Relaxed structures from a DFT study of Ru substituting for Ni at the coincidence interface of NiAl(110) with two sheets of graphene

They can include metastable forms and reference structures, such as a clean host or a free molecule. Learned potentials proposed many of the starting structures, and made any amorphous part.

A periodic cell (Al54C80Ni53Ru), relaxed in r2SCAN+rVV10 with the first 58 atoms held:
188
Lattice="8.5725 0 0 0 12.1234 0 -4.1205 0 20.717" pbc="T T T"
C -2.242 1.199 15.523
C -0.816 1.199 15.523
C 2.044 1.199 15.521
C 3.47 1.199 15.521
C -2.959 2.412 15.52
C -0.099 2.412 15.523
C 1.327 2.412 15.523
C 4.187 2.412 15.52
C -2.242 3.624 15.518
C -0.817 3.624 15.521
C 2.045 3.624 15.52
C 3.47 3.624 15.517
C -2.959 4.836 15.518
C -0.098 4.836 15.52
C 1.327 4.836 15.518
C 4.188 4.836 15.517
C -2.242 6.049 15.521
C -0.816 6.049 15.519
C 2.044 6.049 15.517
C 3.47 6.049 15.518
C -2.959 7.262 15.518
C -0.098 7.261 15.52
C 1.327 7.261 15.518
C 4.188 7.262 15.517
C -2.242 8.473 15.518
C -0.817 8.473 15.521
C 2.045 8.473 15.52
C 3.47 8.473 15.517
C -2.959 9.685 15.52
C -0.099 9.686 15.523
C 1.327 9.686 15.523
C 4.187 9.686 15.52
C -2.242 10.898 15.523
C -0.816 10.898 15.523
C 2.044 10.899 15.521
C 3.47 10.899 15.521
C -2.96 12.11 15.522
C -0.098 12.11 15.523
C 1.327 12.11 15.521
C 4.188 12.11 15.52
Al -2.02 2.006 19.077
Al 0.838 2.009 19.075
Al 3.696 2.007 19.075
Al -2.019 6.049 19.073
Al 0.839 6.049 19.079
Al 3.695 6.049 19.073
Al -2.02 10.091 19.077
Al 0.838 10.088 19.075
Al 3.696 10.09 19.075
Ni -3.449 4.03 19.255
Ni -0.593 4.028 19.253
Ni 2.267 4.027 19.254
Ni -3.449 8.068 19.255
Ni -0.593 8.07 19.253
Ni 2.267 8.07 19.254
Ni -3.45 12.11 19.255
Ni -0.588 12.11 19.254
Ni 2.263 12.11 19.255
Al 2.1 12.11 0.45
Al 7.815 12.11 0.45
Ni 0.671 2.009 0.472
Ni 3.529 2.007 0.473
Ni 6.387 2.008 0.473
Al 2.101 4.029 0.451
Al 4.958 4.029 0.452
Al 7.815 4.029 0.451
Ni 0.672 6.048 0.475
Ni 3.53 6.049 0.475
Ni 6.386 6.049 0.475
Al 2.101 8.068 0.451
Al 4.958 8.068 0.452
Al 7.815 8.068 0.451
Ni 0.672 10.088 0.472
Ni 3.529 10.089 0.473
Ni 6.387 10.089 0.473
Al 4.958 12.11 0.451
Al 2.099 2.008 2.484
Al 4.958 2.008 2.482
Al 7.817 2.008 2.484
Ni 0.672 4.028 2.466
Ni 3.528 4.029 2.469
Ni 6.388 4.029 2.469
Al 2.103 6.048 2.485
Al 4.958 6.049 2.493
Al 7.813 6.049 2.485
Ni 0.672 8.069 2.466
Ni 3.528 8.068 2.469
Ni 6.388 8.068 2.469
Al 2.099 10.089 2.484
Al 4.958 10.089 2.482
Al 7.817 10.089 2.484
Ni 0.672 12.11 2.461
Ni 3.527 12.11 2.464
Ni 6.389 12.11 2.464
Ni 0.671 2.016 4.519
Ni 3.529 2.007 4.51
Ni 6.387 2.007 4.51
Al -0.755 4.03 4.502
Al 2.098 4.03 4.502
Al 4.958 4.029 4.494
Ni 0.672 6.049 4.507
Ni 3.52 6.049 4.531
Ni 6.396 6.049 4.531
Al -0.755 8.068 4.502
Al 2.098 8.068 4.502
Al 4.958 8.069 4.493
Ni 0.671 10.081 4.519
Ni 3.529 10.091 4.509
Ni 6.388 10.091 4.51
Al -0.754 12.111 4.493
Al 2.098 12.11 4.492
Al 4.958 12.111 4.49
Al -0.758 2.003 6.528
Al 2.102 2.003 6.527
Al 4.958 2.003 6.519
Ni 0.672 4.012 6.522
Ni 3.535 4.022 6.506
Ni 6.381 4.022 6.506
Al -0.752 6.049 6.546
Al 2.095 6.05 6.546
Al 4.958 6.049 6.527
Ni 0.671 8.088 6.522
Ni 3.536 8.077 6.505
Ni 6.381 8.077 6.506
Al -0.758 10.096 6.529
Al 2.102 10.096 6.527
Al 4.958 10.096 6.519
Ni 0.672 12.111 6.499
Ni 3.529 12.111 6.501
Ni 6.386 12.111 6.501
Ni 0.673 1.988 8.445
Ni 3.534 1.998 8.435
Ni 6.38 2 8.435
Ni 0.675 10.111 8.444
Ni 3.535 10.102 8.435
Ni 6.378 10.099 8.435
Ru 0.67 6.05 8.549
Ni 3.572 6.05 8.461
Ni 6.345 6.05 8.459
Al 2.127 3.998 8.644
Al 4.958 4.013 8.631
Al -0.783 8.103 8.65
Al 2.128 8.101 8.644
Al 4.957 8.087 8.631
Al -0.762 12.111 8.621
Al 2.105 12.111 8.626
Al 4.959 12.112 8.624
Al -0.783 3.996 8.65
C -0.875 1.211 12.187
C 0.55 1.211 12.183
C 3.412 1.211 12.183
C 4.836 1.211 12.186
C -1.594 2.422 12.185
C 1.269 2.422 12.184
C 2.693 2.422 12.184
C 5.555 2.422 12.186
C -0.875 3.635 12.181
C 0.55 3.635 12.182
C 3.412 3.635 12.184
C 4.836 3.635 12.183
C -1.593 4.848 12.182
C 1.269 4.847 12.177
C 2.693 4.847 12.18
C 5.555 4.848 12.184
C -0.875 6.06 12.179
C 0.549 6.06 12.169
C 3.412 6.06 12.181
C 4.836 6.06 12.184
C -1.593 7.271 12.181
C 1.269 7.272 12.176
C 2.693 7.272 12.18
C 5.555 7.271 12.184
C -0.875 8.484 12.181
C 0.55 8.485 12.181
C 3.412 8.485 12.183
C 4.836 8.485 12.183
C -1.594 9.697 12.184
C 1.269 9.697 12.183
C 2.693 9.697 12.183
C 5.555 9.697 12.185
C -0.875 10.909 12.186
C 0.55 10.909 12.183
C 3.412 10.908 12.183
C 4.836 10.909 12.185
C -1.593 12.121 12.186
C 1.268 12.121 12.182
C 2.693 12.121 12.181
C 5.554 12.121 12.185

A periodic cell (Al54C80Ni53Ru), relaxed in r2SCAN+rVV10 with the first 58 atoms held:
188
Lattice="8.5725 0 0 0 12.1234 0 -4.1205 0 20.717" pbc="T T T"
C -2.242 1.199 15.523
C -0.816 1.199 15.523
C 2.044 1.199 15.521
C 3.47 1.199 15.521
C -2.959 2.412 15.52
C -0.099 2.412 15.523
C 1.327 2.412 15.523
C 4.187 2.412 15.52
C -2.242 3.624 15.518
C -0.817 3.624 15.521
C 2.045 3.624 15.52
C 3.47 3.624 15.517
C -2.959 4.836 15.518
C -0.098 4.836 15.52
C 1.327 4.836 15.518
C 4.188 4.836 15.517
C -2.242 6.049 15.521
C -0.816 6.049 15.519
C 2.044 6.049 15.517
C 3.47 6.049 15.518
C -2.959 7.262 15.518
C -0.098 7.261 15.52
C 1.327 7.261 15.518
C 4.188 7.262 15.517
C -2.242 8.473 15.518
C -0.817 8.473 15.521
C 2.045 8.473 15.52
C 3.47 8.473 15.517
C -2.959 9.685 15.52
C -0.099 9.686 15.523
C 1.327 9.686 15.523
C 4.187 9.686 15.52
C -2.242 10.898 15.523
C -0.816 10.898 15.523
C 2.044 10.899 15.521
C 3.47 10.899 15.521
C -2.96 12.11 15.522
C -0.098 12.11 15.523
C 1.327 12.11 15.521
C 4.188 12.11 15.52
Al -2.02 2.006 19.077
Al 0.838 2.009 19.075
Al 3.696 2.007 19.075
Al -2.019 6.049 19.073
Al 0.839 6.049 19.079
Al 3.695 6.049 19.073
Al -2.02 10.091 19.077
Al 0.838 10.088 19.075
Al 3.696 10.09 19.075
Ni -3.449 4.03 19.255
Ni -0.593 4.028 19.253
Ni 2.267 4.027 19.254
Ni -3.449 8.068 19.255
Ni -0.593 8.07 19.253
Ni 2.267 8.07 19.254
Ni -3.45 12.11 19.255
Ni -0.588 12.11 19.254
Ni 2.263 12.11 19.255
Al 4.958 4.027 0.449
Al 4.957 8.069 0.45
Ni 0.671 2.006 0.473
Ni 3.53 2.007 0.473
Ni 6.387 2.005 0.472
Al 2.101 4.027 0.45
Al 7.815 4.027 0.45
Ni 0.671 6.048 0.472
Ni 3.529 6.048 0.473
Ni 6.388 6.05 0.472
Al 2.101 8.069 0.453
Al 7.816 8.069 0.451
Ni 0.673 10.089 0.475
Ni 3.528 10.089 0.475
Ni 6.387 10.088 0.476
Al 2.101 12.109 0.452
Al 4.957 12.108 0.452
Al 7.815 12.108 0.451
Al 2.101 2.005 2.482
Al 4.96 2.005 2.485
Al 7.813 2.005 2.485
Ni 0.67 4.026 2.464
Ni 3.532 4.026 2.464
Ni 6.387 4.026 2.461
Al 2.1 6.047 2.482
Al 4.96 6.047 2.484
Al 7.814 6.047 2.484
Ni 0.671 8.067 2.469
Ni 3.531 8.067 2.469
Ni 6.387 8.068 2.465
Al 2.101 10.087 2.493
Al 4.955 10.087 2.485
Al 7.819 10.087 2.485
Ni 0.67 12.108 2.469
Ni 3.531 12.108 2.469
Ni 6.387 12.107 2.466
Ni 0.672 2.005 4.509
Ni 3.53 2.005 4.51
Ni 6.387 1.994 4.521
Al -0.76 4.024 4.492
Al 2.101 4.024 4.49
Al 4.961 4.025 4.492
Ni 0.672 6.043 4.51
Ni 3.53 6.043 4.509
Ni 6.387 6.054 4.52
Al -0.758 8.067 4.501
Al 2.101 8.066 4.494
Al 4.96 8.067 4.501
Ni 0.664 10.086 4.531
Ni 3.538 10.086 4.531
Ni 6.387 10.086 4.506
Al -0.758 12.105 4.502
Al 2.101 12.106 4.494
Al 4.96 12.105 4.502
Ni 6.386 0 6.52
Al -0.754 2.008 6.529
Al 2.101 2.009 6.518
Al 4.956 2.008 6.529
Ni 0.672 4.024 6.501
Ni 3.53 4.024 6.501
Ni 6.387 4.023 6.499
Al -0.755 6.039 6.528
Al 2.101 6.038 6.52
Al 4.956 6.039 6.528
Ni 6.388 8.047 6.52
Ni 0.678 8.057 6.506
Ni 3.524 8.057 6.506
Al -0.761 10.086 6.545
Al 2.101 10.085 6.528
Al 4.963 10.085 6.545
Ni 0.679 12.113 6.506
Ni 3.523 12.113 6.507
Ni 0.682 2.011 8.436
Ni 3.52 2.01 8.435
Ni 6.388 2.024 8.444
Ni 0.677 6.035 8.436
Ni 3.524 6.035 8.436
Ni 6.387 6.024 8.443
Ni 0.713 10.085 8.462
Ni 3.489 10.085 8.461
Ru 6.387 10.084 8.544
Al -0.732 0.015 8.646
Al 4.935 0.014 8.647
Al -0.752 4.022 8.625
Al 2.101 4.025 8.622
Al 4.954 4.022 8.625
Al -0.732 8.033 8.649
Al 2.101 8.047 8.628
Al 2.101 12.12 8.633
Al 4.933 8.033 8.65
C -0.85 1.199 12.19
C 0.574 1.199 12.186
C 3.436 1.199 12.187
C 4.861 1.199 12.19
C -1.569 2.411 12.187
C 1.293 2.411 12.184
C 2.717 2.411 12.185
C 5.58 2.411 12.188
C -0.85 3.623 12.182
C 0.575 3.623 12.182
C 3.436 3.623 12.183
C 4.861 3.623 12.182
C -1.569 4.836 12.183
C 1.293 4.836 12.18
C 2.717 4.836 12.18
C 5.579 4.836 12.183
C -0.85 6.048 12.183
C 0.574 6.048 12.179
C 3.437 6.048 12.18
C 4.86 6.048 12.183
C -1.569 7.26 12.18
C 1.293 7.26 12.179
C 2.718 7.26 12.179
C 5.579 7.26 12.181
C -0.85 8.473 12.178
C 0.575 8.473 12.179
C 3.436 8.473 12.18
C 4.861 8.473 12.178
C -1.569 9.685 12.178
C 1.293 9.685 12.18
C 2.717 9.685 12.181
C 5.579 9.685 12.18
C -0.85 10.898 12.187
C 0.574 10.897 12.183
C 3.436 10.897 12.184
C 4.86 10.897 12.187
C -1.569 12.11 12.192
C 1.293 12.11 12.184
C 2.718 12.11 12.184
C 5.579 12.11 12.193

A periodic cell (Al54C80Ni53Ru), relaxed in r2SCAN+rVV10 with the first 58 atoms held:
188
Lattice="8.5725 0 0 0 12.1234 0 -4.1205 0 20.717" pbc="T T T"
C -2.242 1.199 15.523
C -0.816 1.199 15.523
C 2.044 1.199 15.521
C 3.47 1.199 15.521
C -2.959 2.412 15.52
C -0.099 2.412 15.523
C 1.327 2.412 15.523
C 4.187 2.412 15.52
C -2.242 3.624 15.518
C -0.817 3.624 15.521
C 2.045 3.624 15.52
C 3.47 3.624 15.517
C -2.959 4.836 15.518
C -0.098 4.836 15.52
C 1.327 4.836 15.518
C 4.188 4.836 15.517
C -2.242 6.049 15.521
C -0.816 6.049 15.519
C 2.044 6.049 15.517
C 3.47 6.049 15.518
C -2.959 7.262 15.518
C -0.098 7.261 15.52
C 1.327 7.261 15.518
C 4.188 7.262 15.517
C -2.242 8.473 15.518
C -0.817 8.473 15.521
C 2.045 8.473 15.52
C 3.47 8.473 15.517
C -2.959 9.685 15.52
C -0.099 9.686 15.523
C 1.327 9.686 15.523
C 4.187 9.686 15.52
C -2.242 10.898 15.523
C -0.816 10.898 15.523
C 2.044 10.899 15.521
C 3.47 10.899 15.521
C -2.96 12.11 15.522
C -0.098 12.11 15.523
C 1.327 12.11 15.521
C 4.188 12.11 15.52
Al -2.02 2.006 19.077
Al 0.838 2.009 19.075
Al 3.696 2.007 19.075
Al -2.019 6.049 19.073
Al 0.839 6.049 19.079
Al 3.695 6.049 19.073
Al -2.02 10.091 19.077
Al 0.838 10.088 19.075
Al 3.696 10.09 19.075
Ni -3.449 4.03 19.255
Ni -0.593 4.028 19.253
Ni 2.267 4.027 19.254
Ni -3.449 8.068 19.255
Ni -0.593 8.07 19.253
Ni 2.267 8.07 19.254
Ni -3.45 12.11 19.255
Ni -0.588 12.11 19.254
Ni 2.263 12.11 19.255
Al 4.957 4.029 0.45
Al 2.101 12.111 0.45
Al 7.814 12.111 0.45
Ni 0.671 2.007 0.473
Ni 3.531 2.008 0.473
Ni 6.387 2.01 0.472
Al 2.1 4.029 0.453
Al 7.816 4.029 0.451
Ni 0.674 6.049 0.474
Ni 3.527 6.049 0.475
Ni 6.388 6.049 0.476
Al 2.101 8.069 0.453
Al 4.957 8.068 0.45
Al 7.816 8.068 0.451
Ni 0.671 10.09 0.473
Ni 3.53 10.09 0.473
Ni 6.387 10.088 0.472
Al 4.958 12.11 0.451
Al 2.1 2.008 2.482
Al 4.96 2.009 2.485
Al 7.814 2.009 2.484
Ni 0.67 4.029 2.469
Ni 3.531 4.029 2.469
Ni 6.387 4.03 2.465
Al 2.1 6.049 2.493
Al 4.955 6.049 2.485
Al 7.819 6.049 2.485
Ni 0.67 8.069 2.469
Ni 3.531 8.069 2.469
Ni 6.387 8.068 2.465
Al 2.101 10.09 2.482
Al 4.96 10.089 2.485
Al 7.813 10.089 2.485
Ni 0.669 12.111 2.464
Ni 3.532 12.111 2.464
Ni 6.387 12.111 2.462
Ni 0.671 2.006 4.509
Ni 3.53 2.007 4.509
Ni 6.387 2.018 4.521
Al -0.758 4.03 4.501
Al 2.101 4.029 4.494
Al 4.96 4.03 4.501
Ni 0.664 6.049 4.532
Ni 3.537 6.049 4.532
Ni 6.387 6.049 4.506
Al -0.759 8.068 4.502
Al 2.101 8.069 4.494
Al 4.96 8.068 4.501
Ni 0.672 10.092 4.509
Ni 3.53 10.092 4.51
Ni 6.387 10.08 4.521
Al -0.76 12.111 4.492
Al 2.101 12.111 4.489
Al 4.961 12.111 4.492
Al -0.755 2.002 6.529
Al 2.101 2.002 6.518
Al 4.956 2.003 6.528
Ni 0.678 4.021 6.506
Ni 3.524 4.021 6.506
Ni 6.387 4.011 6.521
Al -0.762 6.049 6.544
Al 2.101 6.049 6.529
Al 4.963 6.048 6.544
Ni 0.678 8.077 6.506
Ni 3.524 8.077 6.506
Ni 6.386 8.087 6.521
Al -0.754 10.095 6.528
Al 2.1 10.096 6.518
Al 4.956 10.095 6.529
Ni 0.673 12.111 6.501
Ni 3.529 12.111 6.501
Ni 6.387 12.111 6.498
Ni 0.682 1.998 8.436
Ni 3.52 1.997 8.435
Ni 6.386 1.99 8.444
Ni 0.681 10.1 8.436
Ni 3.52 10.1 8.435
Ni 6.388 10.107 8.444
Ni 0.709 6.049 8.463
Ni 3.492 6.049 8.462
Ru 6.387 6.048 8.544
Al -0.731 3.995 8.649
Al 2.101 4.014 8.627
Al 4.932 3.995 8.65
Al -0.731 8.103 8.65
Al 2.101 8.083 8.627
Al 4.933 8.102 8.65
Al -0.754 12.111 8.62
Al 2.101 12.11 8.627
Al 4.955 12.11 8.622
C -0.893 1.187 12.181
C 0.532 1.187 12.179
C 3.394 1.188 12.18
C 4.818 1.187 12.181
C -1.612 2.399 12.181
C 1.251 2.399 12.18
C 2.675 2.399 12.181
C 5.537 2.399 12.182
C -0.893 3.612 12.183
C 0.532 3.612 12.181
C 3.393 3.611 12.183
C 4.818 3.612 12.183
C -1.611 4.824 12.189
C 1.25 4.824 12.181
C 2.675 4.824 12.181
C 5.536 4.824 12.191
C -0.892 6.036 12.19
C 0.531 6.036 12.182
C 3.394 6.036 12.184
C 4.817 6.036 12.192
C -1.611 7.248 12.189
C 1.25 7.248 12.181
C 2.675 7.248 12.181
C 5.536 7.248 12.191
C -0.893 8.461 12.183
C 0.532 8.461 12.181
C 3.393 8.461 12.183
C 4.818 8.461 12.183
C -1.612 9.674 12.181
C 1.251 9.674 12.181
C 2.675 9.674 12.181
C 5.537 9.674 12.182
C -0.893 10.885 12.181
C 0.532 10.885 12.179
C 3.394 10.885 12.18
C 4.818 10.885 12.181
C -1.611 12.098 12.181
C 1.25 12.098 12.178
C 2.675 12.098 12.177
C 5.536 12.098 12.18

A periodic cell (Al54C80Ni53Ru), relaxed in r2SCAN+rVV10 with the first 58 atoms held:
188
Lattice="8.5725 0 0 0 12.1234 0 -4.1205 0 20.717" pbc="T T T"
C -2.242 1.199 15.523
C -0.816 1.199 15.523
C 2.044 1.199 15.521
C 3.47 1.199 15.521
C -2.959 2.412 15.52
C -0.099 2.412 15.523
C 1.327 2.412 15.523
C 4.187 2.412 15.52
C -2.242 3.624 15.518
C -0.817 3.624 15.521
C 2.045 3.624 15.52
C 3.47 3.624 15.517
C -2.959 4.836 15.518
C -0.098 4.836 15.52
C 1.327 4.836 15.518
C 4.188 4.836 15.517
C -2.242 6.049 15.521
C -0.816 6.049 15.519
C 2.044 6.049 15.517
C 3.47 6.049 15.518
C -2.959 7.262 15.518
C -0.098 7.261 15.52
C 1.327 7.261 15.518
C 4.188 7.262 15.517
C -2.242 8.473 15.518
C -0.817 8.473 15.521
C 2.045 8.473 15.52
C 3.47 8.473 15.517
C -2.959 9.685 15.52
C -0.099 9.686 15.523
C 1.327 9.686 15.523
C 4.187 9.686 15.52
C -2.242 10.898 15.523
C -0.816 10.898 15.523
C 2.044 10.899 15.521
C 3.47 10.899 15.521
C -2.96 12.11 15.522
C -0.098 12.11 15.523
C 1.327 12.11 15.521
C 4.188 12.11 15.52
Al -2.02 2.006 19.077
Al 0.838 2.009 19.075
Al 3.696 2.007 19.075
Al -2.019 6.049 19.073
Al 0.839 6.049 19.079
Al 3.695 6.049 19.073
Al -2.02 10.091 19.077
Al 0.838 10.088 19.075
Al 3.696 10.09 19.075
Ni -3.449 4.03 19.255
Ni -0.593 4.028 19.253
Ni 2.267 4.027 19.254
Ni -3.449 8.068 19.255
Ni -0.593 8.07 19.253
Ni 2.267 8.07 19.254
Ni -3.45 12.11 19.255
Ni -0.588 12.11 19.254
Ni 2.263 12.11 19.255
Al 2.1 4.028 0.45
Al 4.958 4.029 0.449
Ni 0.672 2.006 0.472
Ni 3.529 2.008 0.473
Ni 6.388 2.008 0.473
Al 7.816 4.028 0.45
Ni 3.528 6.049 0.473
Ni 6.389 6.049 0.473
Ni 0.672 6.051 0.471
Al 2.101 8.07 0.451
Al 4.958 8.069 0.452
Al 7.815 8.07 0.451
Ni 0.672 10.09 0.477
Ni 3.531 10.09 0.475
Ni 6.385 10.09 0.475
Al 2.102 12.109 0.45
Al 4.958 12.11 0.454
Al 7.814 12.109 0.451
Al 2.099 2.007 2.484
Al 4.959 2.008 2.482
Al 7.818 2.007 2.485
Ni 0.672 4.028 2.461
Ni 3.527 4.028 2.464
Ni 6.389 4.029 2.464
Al 2.099 6.05 2.484
Al 4.958 6.049 2.481
Al 7.818 6.05 2.484
Ni 0.672 8.071 2.466
Ni 3.528 8.07 2.469
Ni 6.388 8.07 2.469
Al 2.104 10.09 2.485
Al 4.958 10.09 2.493
Al 7.813 10.09 2.486
Ni 0.672 12.11 2.465
Ni 3.528 12.11 2.469
Ni 6.389 12.11 2.47
Ni 0.672 1.998 4.521
Ni 3.529 2.01 4.509
Ni 6.388 2.01 4.51
Al -0.753 4.029 4.492
Al 2.098 4.029 4.493
Al 4.958 4.029 4.489
Ni 3.529 6.048 4.51
Ni 6.388 6.048 4.509
Ni 0.673 6.059 4.521
Al -0.755 8.071 4.502
Al 2.099 8.071 4.502
Al 4.958 8.071 4.493
Ni 0.672 10.09 4.506
Ni 3.521 10.09 4.532
Ni 6.396 10.091 4.532
Al -0.755 12.109 4.502
Al 2.099 12.109 4.502
Al 4.958 12.11 4.494
Ni 0.672 0.005 6.522
Al -0.758 2.014 6.529
Al 2.103 2.014 6.528
Al 4.958 2.014 6.519
Ni 0.672 4.029 6.499
Ni 3.53 4.029 6.501
Ni 6.387 4.029 6.501
Al -0.758 6.044 6.527
Al 2.103 6.044 6.53
Al 4.959 6.044 6.518
Ni 0.672 8.053 6.521
Ni 3.536 8.063 6.507
Ni 6.381 8.063 6.506
Al -0.751 10.09 6.545
Al 2.096 10.091 6.545
Al 4.958 10.091 6.528
Ni 3.535 12.118 6.507
Ni 6.381 12.118 6.507
Ni 0.675 2.027 8.445
Ni 3.536 2.017 8.435
Ni 6.379 2.019 8.434
Ni 0.668 6.03 8.445
Ni 3.541 6.04 8.436
Ni 6.38 6.04 8.434
Ru 0.674 10.091 8.547
Ni 3.569 10.091 8.461
Ni 6.347 10.089 8.461
Al -0.783 0.02 8.647
Al 4.96 0.003 8.63
Al -0.761 4.028 8.625
Al 2.106 4.031 8.62
Al 4.958 4.028 8.626
Al -0.783 8.039 8.649
Al 2.127 8.036 8.646
Al 4.959 8.056 8.632
Al 2.128 0.02 8.652
C -1.51 0.029 12.185
C 1.351 0.029 12.181
C 2.776 0.029 12.181
C 5.637 0.029 12.186
C -0.792 1.242 12.182
C 0.633 1.242 12.18
C 3.495 1.242 12.182
C 4.919 1.242 12.184
C -1.511 2.453 12.181
C 1.352 2.454 12.181
C 2.776 2.454 12.182
C 5.638 2.453 12.182
C -0.792 3.666 12.179
C 0.633 3.666 12.18
C 3.494 3.666 12.181
C 4.919 3.666 12.179
C -1.51 4.879 12.182
C 1.351 4.878 12.179
C 2.776 4.878 12.179
C 5.638 4.879 12.182
C -0.791 6.09 12.185
C 0.632 6.09 12.18
C 3.495 6.091 12.179
C 4.918 6.091 12.184
C -1.51 7.303 12.187
C 1.351 7.303 12.183
C 2.776 7.303 12.18
C 5.637 7.303 12.186
C -0.792 8.515 12.189
C 0.632 8.515 12.187
C 3.494 8.516 12.183
C 4.919 8.515 12.185
C -1.511 9.728 12.191
C 1.352 9.727 12.181
C 2.776 9.728 12.183
C 5.638 9.728 12.189
C -0.792 10.94 12.188
C 0.632 10.94 12.181
C 3.495 10.94 12.184
C 4.919 10.94 12.187

A slab (Al54C80Ni53Ru), relaxed in r2SCAN+rVV10 with the first 58 atoms held:
188
Lattice="8.5725 0 0 0 12.1234 0 0 0 30.2" pbc="T T F"
C 2.044 1.199 9.864
C 3.47 1.199 9.864
C 6.331 1.199 9.865
C 7.757 1.199 9.866
C 1.327 2.412 9.865
C 4.187 2.412 9.863
C 5.614 2.412 9.862
C 8.474 2.412 9.865
C 2.045 3.624 9.863
C 3.47 3.624 9.86
C 6.331 3.624 9.861
C 7.756 3.624 9.864
C 1.327 4.836 9.861
C 4.188 4.836 9.86
C 5.614 4.836 9.861
C 8.475 4.836 9.862
C 2.044 6.049 9.86
C 3.47 6.049 9.861
C 6.331 6.049 9.863
C 7.757 6.049 9.862
C 1.327 7.261 9.861
C 4.188 7.262 9.86
C 5.614 7.262 9.861
C 8.475 7.261 9.862
C 2.045 8.473 9.863
C 3.47 8.473 9.86
C 6.331 8.473 9.861
C 7.756 8.473 9.864
C 1.327 9.686 9.865
C 4.187 9.686 9.863
C 5.614 9.685 9.862
C 8.474 9.686 9.865
C 2.044 10.899 9.864
C 3.47 10.899 9.864
C 6.331 10.898 9.865
C 7.757 10.898 9.866
C 1.327 12.11 9.864
C 4.188 12.11 9.863
C 5.613 12.11 9.865
C 8.475 12.11 9.866
Al 0.838 2.009 13.417
Al 3.696 2.007 13.418
Al 6.553 2.006 13.42
Al 0.839 6.049 13.422
Al 3.695 6.049 13.416
Al 6.554 6.049 13.416
Al 0.838 10.088 13.417
Al 3.696 10.09 13.418
Al 6.553 10.091 13.42
Ni 2.267 4.027 13.597
Ni 5.124 4.03 13.598
Ni 7.98 4.028 13.596
Ni 2.267 8.07 13.597
Ni 5.124 8.068 13.598
Ni 7.98 8.07 13.596
Ni 2.263 12.11 13.598
Ni 5.123 12.11 13.597
Ni 7.985 12.11 13.596
C 0.668 1.135 6.493
C 3.53 1.135 6.493
C 4.955 1.135 6.493
C 7.816 1.135 6.493
C 1.387 2.347 6.492
C 2.812 2.347 6.492
C 5.673 2.347 6.492
C 7.098 2.347 6.492
C 0.668 3.559 6.491
C 3.53 3.56 6.491
C 4.955 3.559 6.491
C 7.816 3.56 6.492
C 1.387 4.772 6.491
C 2.812 4.772 6.49
C 5.673 4.772 6.491
C 7.098 4.772 6.491
C 0.668 5.984 6.49
C 3.53 5.984 6.49
C 4.955 5.984 6.49
C 7.816 5.984 6.491
C 1.387 7.197 6.49
C 2.812 7.196 6.49
C 5.673 7.197 6.491
C 7.098 7.196 6.491
C 0.668 8.409 6.491
C 3.53 8.409 6.491
C 4.955 8.409 6.491
C 7.816 8.409 6.491
C 1.387 9.621 6.492
C 2.812 9.621 6.492
C 5.673 9.621 6.492
C 7.098 9.621 6.492
C 0.668 10.833 6.493
C 3.53 10.834 6.493
C 4.955 10.833 6.493
C 7.816 10.834 6.493
C 1.387 12.046 6.493
C 2.812 12.046 6.493
C 5.673 12.046 6.493
C 7.098 12.046 6.493
Ni 2.266 2.009 15.531
Ni 5.123 2.008 15.532
Ni 7.982 2.009 15.532
Al 0.839 4.029 15.515
Al 3.694 4.029 15.516
Al 6.553 4.029 15.512
Ni 2.267 6.048 15.534
Ni 5.122 6.048 15.537
Ni 7.983 6.048 15.537
Al 0.839 8.068 15.515
Al 3.693 8.068 15.516
Al 6.553 8.068 15.512
Ni 2.266 10.088 15.531
Ni 5.124 10.088 15.532
Ni 7.982 10.088 15.532
Al 0.836 12.11 15.509
Al 3.696 12.11 15.508
Al 6.553 12.11 15.508
Al 0.834 2.006 17.543
Al 3.698 2.006 17.542
Al 6.552 2.009 17.54
Ni 2.266 4.012 17.544
Ni 5.126 4.029 17.529
Ni 7.979 4.028 17.529
Al 0.842 6.048 17.547
Al 3.691 6.049 17.547
Al 6.552 6.048 17.547
Ni 2.266 8.085 17.544
Ni 5.126 8.068 17.529
Ni 7.98 8.067 17.529
Al 0.834 10.091 17.543
Al 3.698 10.09 17.542
Al 6.553 10.088 17.541
Ni 2.266 12.11 17.509
Ni 5.126 12.109 17.522
Ni 7.979 12.11 17.522
Al 0.82 12.11 19.537
Al 3.713 12.109 19.537
Ni 2.266 2.018 19.571
Ni 5.135 2.019 19.57
Ni 7.97 2.019 19.57
Al 0.834 4.032 19.561
Al 3.699 4.032 19.561
Al 6.552 4.036 19.562
Ni 2.266 6.048 19.577
Ni 5.123 6.049 19.578
Ni 7.982 6.047 19.578
Al 0.834 8.064 19.561
Al 3.699 8.064 19.561
Al 6.553 8.06 19.562
Ni 2.266 10.078 19.571
Ni 5.135 10.076 19.57
Ni 7.97 10.076 19.57
Al 6.552 12.11 19.552
Al 0.821 2.034 21.6
Al 3.711 2.034 21.599
Al 6.552 2.017 21.594
Ni 2.267 4.036 21.57
Ni 5.124 4.033 21.581
Ni 7.98 4.033 21.581
Al 0.838 6.047 21.592
Al 3.695 6.048 21.592
Al 6.553 6.048 21.596
Ni 2.265 8.059 21.57
Ni 5.125 8.062 21.581
Ni 7.981 8.062 21.581
Al 0.821 10.062 21.6
Al 3.712 10.062 21.6
Al 6.553 10.078 21.595
Ru 2.266 12.109 21.574
Ni 5.146 12.109 21.578
Ni 7.959 12.109 21.578
Ni 2.268 2.022 23.522
Ni 5.137 2.018 23.522
Ni 7.966 2.019 23.521
Ni 2.266 6.048 23.501
Ni 5.111 6.048 23.505
Ni 7.994 6.047 23.504
Ni 2.264 10.073 23.522
Ni 5.139 10.076 23.521
Ni 7.968 10.077 23.522
Al 0.843 4.028 23.714
Al 3.69 4.029 23.716
Al 6.552 4.045 23.705
Al 0.842 8.066 23.716
Al 3.69 8.067 23.714
Al 6.553 8.05 23.705
Al 0.814 12.11 23.716
Al 3.718 12.108 23.716
Al 6.552 12.109 23.717
